Relaxed structures from a DFT study of the step BH3(g) → BH2* + H* (at two bonded surface atoms (bare Ge and bare Ge)) on otherwise H-covered Ge(110)

They can include metastable forms, forms that only their symmetry keeps from distorting, and reference structures, such as a clean host or a free molecule. Many lattices were held, and may come from another functional. Learned potentials proposed many of the starting structures, and made any amorphous part.

A slab (1 B, 60 Ge and 25 H atoms), relaxed in r2SCAN+rVV10 with the first 24 atoms held:
86
Lattice="12.0007 0 0 0 11.3144 0 0 0 22" pbc="T T F"
H 0 0.889 4.75
H 4 0.889 4.75
H 8.001 0.889 4.75
H 2 3.354 4.75
H 6 3.354 4.75
H 10.001 3.354 4.75
H 0 6.546 4.75
H 4 6.546 4.75
H 8.001 6.546 4.75
H 2 9.011 4.75
H 6 9.011 4.75
H 10.001 9.011 4.75
Ge 0 0 6.007
Ge 4 0 6.007
Ge 8.001 0 6.007
Ge 2 4.243 6.007
Ge 6 4.243 6.007
Ge 10.001 4.243 6.007
Ge 0 5.657 6.007
Ge 4 5.657 6.007
Ge 8.001 5.657 6.007
Ge 2 9.9 6.007
Ge 6 9.9 6.007
Ge 10.001 9.9 6.007
Ge 0.002 1.415 7.991
Ge 4.001 1.415 7.993
Ge 7.999 1.415 7.991
Ge 2.001 2.829 7.995
Ge 6.001 2.829 7.992
Ge 10.002 2.826 7.991
Ge 0.002 7.071 7.992
Ge 4.001 7.071 7.993
Ge 8.002 7.072 7.991
Ge 2.002 8.487 7.993
Ge 6.002 8.485 7.991
Ge 10.002 8.487 7.993
Ge 0.003 0.006 9.99
Ge 4.004 0.004 9.993
Ge 7.999 0.007 9.99
Ge 2.001 4.235 9.999
Ge 6.003 4.238 9.992
Ge 10.004 4.237 9.988
Ge 0.001 5.656 9.988
Ge 4 5.651 9.986
Ge 8.005 5.654 9.985
Ge 2.004 9.901 9.99
Ge 6.001 9.896 9.989
Ge 10 9.908 9.986
Ge 0.008 1.417 11.992
Ge 4.02 1.402 12.005
Ge 8.008 1.416 11.993
Ge 2.022 2.818 12.001
Ge 6.009 2.834 11.997
Ge 10.008 2.834 11.995
Ge 3.993 7.066 11.979
Ge 8.009 7.07 11.978
Ge 11.992 7.083 11.974
Ge 1.997 8.487 11.986
Ge 6.005 8.472 11.982
Ge 9.999 8.5 11.982
Ge 1.943 4.219 13.994
Ge 6.006 4.269 13.97
Ge 10.007 4.274 13.965
Ge 3.99 5.64 13.971
Ge 0.002 5.67 13.952
Ge 8.003 5.654 13.961
Ge 2.008 9.906 13.968
Ge 6.017 9.888 13.961
Ge 10.009 9.917 13.969
Ge 0.012 11.301 13.968
Ge 4.022 11.27 13.972
Ge 8.004 11.296 13.967
H 4.04 0.835 15.235
H 0.02 0.896 15.224
H 7.989 0.883 15.227
H 6.032 3.363 15.218
H 10.016 3.373 15.225
H 0.012 6.564 15.217
H 4.011 6.572 15.203
H 8.004 6.565 15.214
H 2 8.997 15.222
H 6.026 8.983 15.218
H 10.01 9.005 15.221
B 2.603 3.715 15.817
H 3.446 2.888 15.963
H 2.243 4.396 16.728

A slab (1 B, 60 Ge and 25 H atoms), relaxed in rev-vdW-DF2 with the first 24 atoms held:
86
Lattice="12.0007 0 0 0 11.3144 0 0 0 22" pbc="T T F"
H 0 0.889 4.75
H 4 0.889 4.75
H 8.001 0.889 4.75
H 2 3.354 4.75
H 6 3.354 4.75
H 10.001 3.354 4.75
H 0 6.546 4.75
H 4 6.546 4.75
H 8.001 6.546 4.75
H 2 9.011 4.75
H 6 9.011 4.75
H 10.001 9.011 4.75
Ge 0 0 6.007
Ge 4 0 6.007
Ge 8.001 0 6.007
Ge 2 4.243 6.007
Ge 6 4.243 6.007
Ge 10.001 4.243 6.007
Ge 0 5.657 6.007
Ge 4 5.657 6.007
Ge 8.001 5.657 6.007
Ge 2 9.9 6.007
Ge 6 9.9 6.007
Ge 10.001 9.9 6.007
Ge 0.002 1.402 8.036
Ge 4.001 1.403 8.038
Ge 7.997 1.402 8.037
Ge 2 2.839 8.037
Ge 6 2.84 8.035
Ge 10 2.836 8.034
Ge 0.001 7.059 8.036
Ge 4 7.059 8.038
Ge 8 7.059 8.036
Ge 2.001 8.498 8.036
Ge 6 8.497 8.036
Ge 10.001 8.498 8.036
Ge 0.004 0.014 10.084
Ge 4.001 0.017 10.089
Ge 7.993 0.015 10.086
Ge 1.999 4.221 10.09
Ge 6 4.224 10.084
Ge 10.001 4.225 10.079
Ge 3.998 5.657 10.078
Ge 8.002 5.663 10.077
Ge 12 5.663 10.078
Ge 2.005 9.89 10.08
Ge 5.994 9.883 10.086
Ge 9.997 9.902 10.073
Ge 0.007 1.405 12.133
Ge 8.005 1.405 12.136
Ge 2.022 2.834 12.147
Ge 10.007 2.848 12.135
Ge 6.006 2.85 12.142
Ge 3.984 7.036 12.129
Ge 8.006 7.06 12.116
Ge 11.984 7.075 12.104
Ge 1.995 8.495 12.122
Ge 5.994 8.477 12.127
Ge 9.992 8.519 12.117
Ge 4.019 1.387 12.156
Ge 0 5.699 14.143
Ge 0.008 0.001 14.166
Ge 1.912 4.196 14.196
Ge 6.002 4.262 14.163
Ge 10.005 4.267 14.16
Ge 3.979 5.636 14.181
Ge 7.996 5.671 14.154
Ge 2.004 9.888 14.161
Ge 6.007 9.873 14.16
Ge 10.004 9.902 14.166
Ge 4.012 11.278 14.17
Ge 7.996 11.309 14.166
H 4.025 0.885 15.421
H 7.982 0.947 15.417
H 0.018 0.96 15.412
H 6.055 3.304 15.388
H 10.02 3.314 15.41
H 0.013 6.641 15.401
H 4.022 6.642 15.372
H 7.997 6.635 15.395
H 1.997 8.927 15.404
H 6.016 8.92 15.409
H 10.006 8.933 15.403
B 2.718 3.774 15.979
H 3.575 2.946 16.091
H 2.399 4.488 16.889

A slab (1 B, 60 Ge and 25 H atoms), relaxed in PBEsol with the first 24 atoms held:
86
Lattice="12.0007 0 0 0 11.3144 0 0 0 22" pbc="T T F"
H 0 0.889 4.75
H 4 0.889 4.75
H 8.001 0.889 4.75
H 2 3.354 4.75
H 6 3.354 4.75
H 10.001 3.354 4.75
H 0 6.546 4.75
H 4 6.546 4.75
H 8.001 6.546 4.75
H 2 9.011 4.75
H 6 9.011 4.75
H 10.001 9.011 4.75
Ge 0 0 6.007
Ge 4 0 6.007
Ge 8.001 0 6.007
Ge 2 4.243 6.007
Ge 6 4.243 6.007
Ge 10.001 4.243 6.007
Ge 0 5.657 6.007
Ge 4 5.657 6.007
Ge 8.001 5.657 6.007
Ge 2 9.9 6.007
Ge 6 9.9 6.007
Ge 10.001 9.9 6.007
Ge 0.004 1.409 8.002
Ge 4.003 1.41 8.005
Ge 7.994 1.406 8.006
Ge 2.001 2.828 7.997
Ge 6.001 2.833 8.002
Ge 9.999 2.825 8.003
Ge 0.001 7.073 7.999
Ge 4.001 7.069 8.008
Ge 7.999 7.071 8
Ge 2.003 8.492 8.006
Ge 5.998 8.493 8.007
Ge 9.999 8.493 8.003
Ge 0.013 0.005 10.015
Ge 4.006 0.016 10.027
Ge 7.988 0.005 10.024
Ge 1.994 4.237 10.002
Ge 6.002 4.235 10.013
Ge 9.997 4.238 10.008
Ge 3.996 5.647 10.013
Ge 7.999 5.666 10.009
Ge 11.995 5.663 10.005
Ge 2.017 9.89 10.024
Ge 5.987 9.878 10.035
Ge 10 9.919 10
Ge 0.01 1.418 12.023
Ge 8.004 1.416 12.035
Ge 2.019 2.844 12.021
Ge 10.009 2.839 12.025
Ge 6.011 2.852 12.042
Ge 8.008 7.088 12.007
Ge 11.982 7.104 11.988
Ge 2.011 8.477 12.037
Ge 5.968 8.45 12.047
Ge 9.991 8.527 12.008
Ge 4.016 1.414 12.055
Ge 3.972 6.985 12.07
Ge 6.08 4.281 14.026
Ge 10.027 4.277 14.004
Ge 8.048 5.684 13.997
Ge 11.995 5.715 13.985
Ge 2.003 9.908 14.023
Ge 5.994 9.894 14.024
Ge 10.004 9.923 14.017
Ge 0.008 11.311 14.015
Ge 4.004 11.292 14.034
Ge 7.992 11.298 14.02
Ge 1.841 4.173 14.059
Ge 4.058 5.622 14.15
H 4.176 6.752 15.206
H 0.014 0.923 15.275
H 4.007 0.884 15.29
H 7.98 0.9 15.287
H 6.167 3.348 15.258
H 10.039 3.371 15.278
H 0.006 6.605 15.269
H 8.052 6.604 15.259
H 1.995 8.99 15.288
H 6.003 8.988 15.298
H 10.011 8.981 15.265
B 3.036 4.047 15.615
H 3.845 3.158 15.656
H 2.79 4.766 16.551
